Relaxed structures from a DFT study of a free-standing (001) film of 6 cation layers cut from monoclinic (P21/c) HfO2; 2×1 cell, bare, doped with 1 Ce for Hf per 53 Å² cell

They can include metastable forms, forms that only their symmetry keeps from distorting, and reference structures, such as a clean host or a free molecule. Many lattices were held, and may come from another functional. Learned potentials proposed many of the starting structures, and made any amorphous part.

A film (1 Ce, 23 Hf and 48 O atoms), relaxed in r2SCAN+rVV10:
72
Lattice="10.1736 0 0 0 5.1829 0 0 0 29.3" pbc="T T F"
O 4.055 1.498 7.026
O 9.143 1.498 7.022
O 1.286 4.148 7.345
O 6.371 4.149 7.343
Hf 2.83 0.224 7.933
Hf 7.918 0.224 7.929
Hf 0.107 2.758 8.163
Hf 5.194 2.76 8.164
O 1.589 1.52 8.693
O 6.677 1.521 8.688
O 3.62 3.864 9.075
O 8.707 3.863 9.07
O 3.963 1.202 9.596
O 9.052 1.201 9.589
O 0.855 3.529 10.07
O 5.943 3.529 10.068
Hf 2.494 2.356 10.496
Hf 7.583 2.356 10.491
Hf 4.745 4.937 10.868
Hf 9.835 4.941 10.867
O 1.273 0.955 11.288
O 6.359 0.953 11.281
O 3.175 3.855 11.813
O 8.263 3.859 11.807
O 3.617 1.32 12.168
O 8.705 1.325 12.153
O 0.432 4.212 12.72
O 5.521 4.203 12.716
Hf 2.079 0.209 13.113
Hf 7.17 0.205 13.098
Hf 4.302 2.796 13.51
Hf 9.393 2.795 13.508
O 0.854 1.613 13.909
O 5.934 1.602 13.903
O 2.748 3.89 14.463
O 7.835 3.892 14.459
O 8.29 1.244 14.746
O 3.194 1.243 14.783
O 0.016 3.557 15.331
O 5.106 3.562 15.326
Hf 1.652 2.373 15.738
Hf 6.734 2.357 15.714
Hf 3.869 4.932 16.145
Hf 8.957 4.955 16.129
O 0.393 1.003 16.579
O 5.442 1.02 16.576
O 2.328 3.864 17.072
O 7.409 3.857 17.063
O 7.844 1.319 17.332
O 2.759 1.306 17.416
O 4.734 4.075 17.946
O 9.815 4.131 17.924
Hf 1.206 0.192 18.352
Hf 6.29 0.228 18.356
Hf 8.482 2.837 18.727
Hf 3.527 2.715 18.799
O 9.907 1.333 19.34
O 4.865 1.271 19.396
O 1.93 3.833 19.606
O 7.216 4.155 19.651
O 7.342 1.498 19.852
O 2.23 1.214 20.054
O 4.314 3.513 20.634
O 9.391 3.553 20.634
Hf 8.618 0.227 20.914
Hf 0.826 2.443 21.052
Hf 2.975 4.824 21.267
Ce 5.755 1.93 21.457
O 10.134 0.963 21.977
O 7.165 0.555 22.221
O 4.188 0.852 22.257
O 1.861 3.602 22.278

A film (1 Ce, 23 Hf and 48 O atoms), relaxed in r2SCAN+rVV10:
72
Lattice="10.1736 0 0 0 5.1829 0 0 0 29.3" pbc="T T F"
O 4.048 1.513 7.023
O 9.136 1.512 7.021
O 1.265 4.167 7.365
O 6.35 4.169 7.365
Hf 2.825 0.236 7.931
Hf 7.912 0.237 7.93
Hf 0.092 2.765 8.174
Hf 5.178 2.766 8.175
O 1.594 1.544 8.681
O 6.681 1.546 8.679
O 3.601 3.872 9.083
O 8.688 3.871 9.079
O 3.964 1.207 9.587
O 9.051 1.207 9.585
O 0.824 3.511 10.102
O 5.91 3.511 10.102
Hf 2.492 2.367 10.491
Hf 7.579 2.368 10.489
Hf 4.735 4.953 10.876
Hf 9.822 4.954 10.875
O 1.289 0.932 11.255
O 6.376 0.931 11.252
O 3.157 3.868 11.82
O 8.245 3.869 11.814
O 8.706 1.343 12.148
O 3.619 1.343 12.151
O 0.391 4.273 12.763
O 5.477 4.271 12.763
Hf 2.078 0.225 13.1
Hf 7.165 0.224 13.095
Hf 4.287 2.81 13.512
Hf 9.379 2.807 13.509
O 0.889 1.686 13.844
O 5.97 1.685 13.841
O 2.728 3.918 14.472
O 7.818 3.916 14.461
O 3.208 1.259 14.754
O 8.294 1.259 14.75
O 5.047 3.495 15.386
O 10.134 3.485 15.384
Hf 1.65 2.368 15.718
Hf 6.734 2.373 15.703
Hf 3.855 4.958 16.129
Hf 8.953 4.957 16.122
O 0.474 0.892 16.449
O 5.541 0.907 16.455
O 2.312 3.848 17.09
O 7.398 3.841 17.066
O 2.789 1.331 17.392
O 7.856 1.314 17.382
O 4.626 4.272 17.995
O 9.73 4.251 17.97
Hf 1.236 0.204 18.346
Hf 6.269 0.243 18.333
Hf 8.526 2.812 18.697
Hf 3.419 2.82 18.772
O 10.167 1.631 19.067
O 5.129 1.7 19.124
O 7.047 3.984 19.63
O 1.882 3.915 19.669
O 2.34 1.307 20.054
O 7.46 1.328 20.121
O 9.385 3.571 20.539
O 4.326 3.628 20.593
Hf 0.746 2.364 20.95
Hf 5.924 2.496 21.004
Hf 8.222 4.954 21.257
Ce 3.107 4.992 21.624
O 9.855 0.902 21.82
O 4.863 1.074 21.939
O 7.001 3.725 22.216
O 1.908 3.37 22.279

A film (1 Ce, 23 Hf and 48 O atoms), relaxed in r2SCAN+rVV10:
72
Lattice="10.1736 0 0 0 5.1829 0 0 0 29.3" pbc="T T F"
O 4.051 1.511 6.995
O 9.137 1.512 6.997
O 1.269 4.167 7.335
O 6.359 4.165 7.329
Hf 2.827 0.237 7.904
Hf 7.913 0.236 7.904
Hf 0.096 2.767 8.146
Hf 5.184 2.767 8.142
O 1.593 1.542 8.655
O 6.678 1.539 8.658
O 3.607 3.873 9.05
O 8.694 3.873 9.052
O 3.964 1.21 9.561
O 9.049 1.209 9.564
O 0.831 3.517 10.069
O 5.924 3.525 10.059
Hf 2.493 2.367 10.464
Hf 7.579 2.369 10.465
Hf 4.739 4.952 10.845
Hf 9.825 4.953 10.848
O 1.287 0.939 11.233
O 6.367 0.949 11.242
O 3.164 3.87 11.787
O 8.25 3.869 11.788
O 3.619 1.341 12.129
O 8.704 1.341 12.131
O 5.497 4.246 12.713
O 0.399 4.265 12.728
Hf 2.079 0.226 13.075
Hf 7.164 0.225 13.076
Hf 4.294 2.811 13.483
Hf 9.381 2.81 13.485
O 0.884 1.678 13.826
O 5.951 1.652 13.85
O 2.738 3.916 14.436
O 7.822 3.918 14.439
O 3.207 1.262 14.74
O 8.288 1.265 14.739
O 5.077 3.536 15.33
O 10.148 3.509 15.346
Hf 1.652 2.377 15.69
Hf 6.731 2.373 15.698
Hf 3.869 4.959 16.107
Hf 8.944 4.954 16.103
O 0.453 0.922 16.44
O 5.506 0.967 16.502
O 2.334 3.849 17.045
O 7.402 3.844 17.052
O 2.779 1.322 17.383
O 7.851 1.313 17.378
O 4.686 4.201 17.936
O 9.745 4.235 17.932
Hf 1.2 0.228 18.307
Hf 6.283 0.245 18.359
Hf 3.47 2.802 18.722
Hf 8.519 2.815 18.707
O 10.169 1.632 19.101
O 5.044 1.577 19.221
O 1.946 3.945 19.603
O 7.101 4.02 19.639
O 2.316 1.304 20.083
O 7.491 1.361 20.084
O 9.454 3.622 20.506
O 4.311 3.703 20.531
Hf 0.795 2.442 20.994
Hf 8.341 5.052 21.206
Ce 5.853 2.461 21.326
Hf 3.016 4.956 21.278
O 9.858 1.042 21.873
O 4.426 1.025 22.041
O 1.851 3.667 22.207
O 7.059 4.056 22.305

A film (1 Ce, 23 Hf and 48 O atoms), relaxed in r2SCAN+rVV10:
72
Lattice="10.1736 0 0 0 5.1829 0 0 0 29.3" pbc="T T F"
O 4.016 1.51 6.99
O 9.103 1.51 6.994
O 1.238 4.164 7.323
O 6.329 4.163 7.317
Hf 2.791 0.237 7.899
Hf 7.879 0.235 7.9
Hf 0.064 2.769 8.139
Hf 5.152 2.768 8.133
O 1.555 1.539 8.654
O 6.641 1.536 8.653
O 3.576 3.874 9.042
O 8.662 3.873 9.046
O 3.927 1.212 9.557
O 9.013 1.21 9.562
O 5.894 3.529 10.045
O 0.805 3.528 10.054
Hf 2.458 2.368 10.46
Hf 7.542 2.366 10.462
Hf 4.706 4.95 10.835
Hf 9.79 4.95 10.842
O 1.244 0.95 11.238
O 6.331 0.95 11.238
O 3.132 3.868 11.78
O 8.218 3.866 11.783
O 3.583 1.335 12.127
O 8.667 1.336 12.132
O 0.376 4.244 12.713
O 5.471 4.235 12.691
Hf 2.04 0.226 13.069
Hf 7.131 0.217 13.074
Hf 4.27 2.808 13.475
Hf 9.344 2.808 13.484
O 5.923 1.645 13.843
O 0.827 1.651 13.845
O 2.709 3.914 14.429
O 7.794 3.912 14.438
O 3.157 1.269 14.737
O 8.255 1.253 14.745
O 10.126 3.519 15.336
O 5.072 3.561 15.293
Hf 1.602 2.366 15.699
Hf 6.707 2.36 15.701
Hf 3.81 4.939 16.069
Hf 8.926 4.956 16.116
O 0.427 0.927 16.492
O 5.437 0.99 16.466
O 2.244 3.843 17.041
O 7.445 3.788 17.06
O 2.759 1.298 17.425
O 7.912 1.318 17.392
O 4.577 4.1 17.828
O 9.751 4.211 17.96
Hf 1.204 0.194 18.353
Ce 6.227 0.142 18.459
Hf 3.399 2.78 18.758
Hf 8.613 2.769 18.752
O 0.043 1.606 19.205
O 5.055 1.724 19.283
O 2.011 3.982 19.66
O 7.185 3.832 19.758
O 2.37 1.324 20.178
O 7.442 1.284 20.343
O 4.486 3.82 20.496
O 9.539 3.657 20.578
Hf 0.825 2.424 21.12
Hf 5.887 2.482 21.151
Hf 3.187 5.001 21.335
Hf 8.305 4.944 21.394
O 9.853 1.023 21.966
O 4.647 1.131 21.969
O 1.999 3.672 22.229
O 7.019 3.74 22.31

A film (1 Ce, 23 Hf and 48 O atoms), relaxed in r2SCAN+rVV10:
72
Lattice="10.1736 0 0 0 5.1829 0 0 0 29.3" pbc="T T F"
O 4.015 1.507 7.012
O 9.104 1.507 7.007
O 1.242 4.159 7.337
O 6.324 4.162 7.34
Hf 2.791 0.232 7.919
Hf 7.879 0.233 7.915
Hf 0.065 2.765 8.152
Hf 5.151 2.766 8.156
O 1.553 1.532 8.674
O 6.643 1.536 8.669
O 3.575 3.87 9.065
O 8.663 3.869 9.058
O 3.926 1.206 9.581
O 9.015 1.206 9.574
O 0.808 3.527 10.066
O 5.89 3.521 10.071
Hf 2.456 2.363 10.48
Hf 7.544 2.362 10.476
Hf 4.703 4.945 10.859
Hf 9.793 4.948 10.855
O 6.331 0.942 11.252
O 1.24 0.951 11.263
O 3.13 3.861 11.801
O 8.22 3.866 11.792
O 8.669 1.336 12.141
O 3.579 1.329 12.151
O 0.38 4.236 12.722
O 5.464 4.234 12.726
Hf 2.038 0.219 13.095
Hf 7.133 0.214 13.083
Hf 4.259 2.802 13.496
Hf 9.348 2.805 13.498
O 0.826 1.64 13.877
O 5.915 1.638 13.857
O 7.797 3.909 14.437
O 2.703 3.908 14.45
O 8.26 1.264 14.745
O 3.158 1.252 14.768
O 5.034 3.512 15.344
O 10.143 3.543 15.346
Hf 6.682 2.343 15.709
Hf 1.615 2.373 15.721
Hf 3.831 4.939 16.117
Hf 8.917 4.964 16.108
O 5.447 0.938 16.5
O 0.384 1.012 16.546
O 7.361 3.834 17.017
O 2.3 3.829 17.082
O 7.765 1.203 17.344
O 2.78 1.296 17.445
O 9.772 4.307 17.938
O 4.646 4.176 17.95
Hf 1.261 0.18 18.366
Hf 6.241 0.154 18.358
Ce 8.6 2.713 18.782
Hf 3.474 2.763 18.801
O 5.151 1.625 19.196
O 0.191 1.598 19.306
O 2.049 3.986 19.686
O 7.071 4.007 19.726
O 7.437 1.273 20.306
O 2.466 1.352 20.272
O 4.422 3.643 20.567
O 9.579 3.711 20.678
Hf 5.897 2.412 21.142
Hf 0.854 2.423 21.194
Hf 8.268 4.946 21.418
Hf 3.22 4.958 21.359
O 4.749 1.013 21.977
O 9.801 1.066 22.001
O 7.043 3.648 22.292
O 2.002 3.701 22.293

A film (1 Ce, 23 Hf and 48 O atoms), relaxed in r2SCAN+rVV10:
72
Lattice="10.1736 0 0 0 5.1829 0 0 0 29.3" pbc="T T F"
O 3.984 1.521 7.032
O 9.085 1.532 7
O 1.239 4.167 7.313
O 6.314 4.17 7.323
Hf 2.755 0.248 7.937
Hf 7.858 0.256 7.902
Hf 0.049 2.793 8.145
Hf 5.133 2.791 8.15
O 1.507 1.533 8.717
O 6.603 1.533 8.684
O 8.667 3.916 9.027
O 3.567 3.889 9.058
O 3.882 1.22 9.61
O 8.998 1.263 9.568
O 0.833 3.617 10.032
O 5.878 3.554 10.055
Hf 2.43 2.401 10.498
Hf 7.498 2.362 10.484
Hf 9.783 5.001 10.84
Hf 4.693 4.964 10.862
O 6.264 0.986 11.302
O 1.176 1.098 11.365
O 8.199 3.887 11.731
O 3.135 3.885 11.813
O 8.586 1.241 12.104
O 3.59 1.349 12.19
O 5.463 4.219 12.743
O 0.455 4.307 12.669
Hf 2.124 0.201 13.128
Hf 7.1 0.184 13.135
Ce 9.434 2.742 13.513
Hf 4.293 2.782 13.56
O 5.957 1.648 13.921
O 0.954 1.538 14.059
O 2.75 3.9 14.503
O 7.769 3.929 14.556
O 8.242 1.204 14.859
O 3.275 1.259 14.853
O 5.078 3.512 15.414
O 0.073 3.583 15.467
Hf 1.7 2.35 15.843
Hf 6.74 2.365 15.795
Hf 3.898 4.946 16.2
Hf 8.962 4.946 16.225
O 5.549 0.927 16.579
O 0.431 0.977 16.623
O 2.363 3.849 17.158
O 7.436 3.819 17.162
O 2.796 1.31 17.507
O 7.88 1.298 17.515
O 4.699 4.212 18.037
O 9.772 4.219 18.06
Hf 1.216 0.228 18.457
Hf 6.312 0.221 18.45
Hf 3.478 2.813 18.83
Hf 8.558 2.8 18.833
O 5.121 1.639 19.241
O 0.028 1.636 19.265
O 2.005 3.964 19.728
O 7.092 3.964 19.73
O 2.351 1.302 20.248
O 7.439 1.302 20.252
O 4.38 3.643 20.629
O 9.463 3.637 20.643
Hf 0.776 2.404 21.164
Hf 5.866 2.407 21.155
Hf 3.14 4.941 21.389
Hf 8.227 4.94 21.395
O 4.688 1.016 21.972
O 9.774 1.012 21.985
O 1.918 3.668 22.299
O 6.998 3.667 22.3
